Calculated properties

* bare Cu(111) slab, surface Cu atom (bonded to 12 Cu; 2.0 Å below the surface's top heavy atom; one of 16 alike): PBEsol ΔSCF on r2SCAN+rVV10 geometries core-level Cu 2p3/2 binding energy (from the Fermi level, calibrated to one measured line) 932.78 eV, core-level Cu 2p3/2 binding-energy shift (relative to the substrate's own line) -0.03 eV
* the reaction 2 CoH(PF3)4(g) + 9 Al(N(CH3)2)3(g) → Co2Al9(s) + 8 PF3(g) + 27 CH3NCH2(g) + 29/2 H2(g): ωB97M(2) with measured sublimation enthalpies and rev-vdW-DF2's formation energy of the solid (remark: the same calculation in ωB97M-V missed its lab check) reaction enthalpy at 298 K 42.42 eV
* isolated system of one neutral indium atom and one neutral platinum atom, lowest-energy spin-unrestricted solution found: scalar-relativistic PBE0 (remark: unlike r2SCAN's) net number of unpaired spins (0.5 Å apart) 3
* low-density amorphous SiO₂, one Xe atom, at the minimum-energy site of one simulation cell, centre 3.59 Å from the closest atom of the guest-free glass, closest contact Xe···O = 3.61 Å: r2SCAN+rVV10 (remark: not checked against measurements; the glass is a bond-switching model) solution energy (from the free gas, negative if bound) -0.40 eV, zero-point correction to the solution energy 0.01 eV